DFT results

We ran r2SCAN+rVV10 on a surface Al atom (bonded to 6 Ni and 3 Al, and to O of the adsorbate; 0.1 Å above the adsorbate-free surface's top heavy atom) beside reacted W(CO)6 (split into C5O5W (on Al and Ni) and CO (on Ni)) on clean (110)-oriented NiAl surface (θ = 1.08 nm⁻²) (remark: other products may be lower) and found that its minimum Al–Ni bond length is 2.41 Å, its longest Al–Ni bond length is 2.62 Å, its minimum bond distance r_min(Al–Al) is 2.78 Å, its d_max(Al–Al) is 2.98 Å and its d(Al–O_ads) is 1.97 Å.
When gaseous Hf(MeCp)H3 is calculated with PBE0-D3(BJ), the min. d(Hf-C) (central atom–ligand) is 2.455 Å, the d_max(Hf-C), center to ligand is 2.472 Å, the Hf-H bond distance, center to ligand is 1.851 Å, the intrinsic atomic orbital (IAO) charge of the central Hf atom is 1.22 e and the QTAIM charge on the central Hf is 2.19 e.
We ran r2SCAN ΔSCF on r2SCAN+rVV10 geometries on a Cl atom (bonded to 3 Ru of the surface) of reacted AlMeCl2 (split into CH3AlCl (on Ru) and Cl (on Ru)) on bare (0001)-oriented ruthenium surface (θ = 0.99 nm⁻²) (remark: its lab check passed, but had no case like this; other products may be lower) and found that its Cl 2p3/2 XPS peak position on a Fermi-referenced binding-energy scale calibrated with one measured line is 198.83 eV.
When alpha-ThSi2-type LaSi2 (I41/amd) (r2SCAN structure) is calculated with LAK, the ρλ along the a axis at constant λ is 14.1 ×10⁻¹⁶ Ω m², the product of bulk resistivity and electron mean free path for current along c, with constant mean free path is 15.9 ×10⁻¹⁶ Ω m² and the ρ·λ (constant-MFP model, with ρ taken as 3/Tr σ) is 14.7 ×10⁻¹⁶ Ω m².
We ran LC-ωPBE-D3(BJ)/SMD//B3LYP-D4 on the aqueous cleavage of the Si-N bond of SiH2(NH2)-NHSiH3 (a cluster model of hydrogen-rich nitride or polysilazane) by HF with H3O⁺ (3 further explicit waters, etchant at 1 mol/L, its parts already together, an alternative to the lowest path found, associative path) (remark: this method missed its lab check; rough, as a constrained structure stands in for a saddle; ωB97M-V's Si-N barriers are far below those from measured etch rates) and found that its Gibbs free energy barrier at 25 °C (largest rise from the reactants or any preceding minimum) is 22.4 kJ/mol.
When the reaction RuO* → Ru* + O* on Ru/Si-terminated CsCl-type RuSi(110) is calculated with harmonic transition-state theory on rev-vdW-DF2 (remark: this method missed its lab check on barriers), the log₁₀ of the forward rate constant k_f (s⁻¹) at 200 °C is 5.2, the log₁₀ of the forward rate constant k_f (s⁻¹) at 300 °C is 6.5, the log₁₀ of the forward rate constant k_f (s⁻¹) at 400 °C is 7.4 and the log10 of the reverse rate coefficient in s⁻¹ per surface site at 300 °C, for unit coverages of the reacting species is 4.9.
When tantalum-doped P6₃mc ZnO with 2.08% substitution on the zinc sublattice (8.8×10²⁰ dopant atoms/cm³) (non-SOC calculation, ordered array of charge-neutral dopants, undoped r2SCAN cell parameters, dopant point group 3m) is calculated with LAK on r2SCAN geometries (remark: not checked against measurements), the doped-to-undoped band velocity ratio at the Fermi surface, corrected for supercell band folding is 0.86, the spectral weight of the band crossing E_F after unfolding is 73 %, the projection of the band onto Ta atoms at the Fermi surface is 1.8 % and the replaced-atom character of the undoped band at the Fermi surface is 0.9 %.
When the reaction Y* + 3 H(Me2amd)(g) → Y vacancy holding 3 H + Y(Me2amd)3(g) (Me2amd = N,N'-dimethylacetamidinate) at a top Y atom (originally bonded to 5 O) on bare bixbyite-type Y₂O₃(111) (simulation cell with a 1.94 nm² cross-section parallel to the surface) is calculated with RPBE//r2SCAN+rVV10 (remark: r2SCAN+rVV10 missed its lab check on which materials etch), the overall reaction energy per atom removed is 0.78 eV.
When Ti_3 on bare wz-ZnO(101̄0) (lowest-energy isomer located, incl. any surface reaction) is calculated with r2SCAN+rVV10 (remark: this method missed its lab check; it reacts with the surface, and a lower structure may well be missing), the cluster binding energy per atom vs. separated adatoms on the surface (positive = bound) is 0.19 eV, the energy per atom relative to the bulk metal is -2.01 eV and the cohesive energy per atom of the adsorbed cluster, including its bonding to the surface, vs. free atoms (positive = bound) is 6.89 eV.
When oxygen vacancy in amorphous In–Zn–O (In:Zn = 1:1) (structure 6, 162 atoms per cell) is calculated with HSE06 (relaxed in HSE06) + transition-state theory with r2SCAN prefactors (remark: a learned potential made the glass; not checked against measurements), the log₁₀ D_eff (cm² s⁻¹) at 100 °C, accounting for trapping in charge state 0, with the Fermi level at the conduction-band minimum is -18.8, the log₁₀ D_eff (cm² s⁻¹) at 200 °C, accounting for trapping in charge state 0, with the Fermi level at the conduction-band minimum is -15.3, the log₁₀ D_eff (cm² s⁻¹) at 300 °C, accounting for trapping in charge state 0, with the Fermi level at the conduction-band minimum is -13.0 and the log₁₀ D_eff (cm² s⁻¹) at 400 °C, accounting for trapping in charge state 0, with the Fermi level at the conduction-band minimum is -11.4.
When the gas-phase dissociative ionization e⁻ + BHMe → BMe⁺ + H + 2 e⁻ is calculated with r2SCAN-D4//ωB97X-D3(BJ) (remark: not checked against measurements), the thermochemical threshold E_th(0 K) is 11.83 eV.
We ran scalar-relativistic r2SCAN on an isolated He⁰–Ta⁰ atom pair (lowest-energy electronic solution found, vs. two non-interacting atoms) (remark: not checked against measurements) and found that its pair potential V(r) at r = 0.35 Å is 664.2 eV, its pair potential V(r) at r = 0.4 Å is 469.7 eV, its pair potential V(r) at r = 0.45 Å is 339.0 eV and its pair potential V(r) at r = 0.5 Å is 248.7 eV.